With r²SCAN, we obtain for a Br-on-S substitution (next to 2 Sn and 1 Zr) in ZrSn3S4Se4 [C2/m, #12] (1 in 8) a substitutional energy of -0.50 eV.